First-principles data

Compound	Space group	Method	Formation energy from the elements [eV atom⁻¹]
LaBa8	I4/mmm, No. 139	DFT-r2SCAN	0.11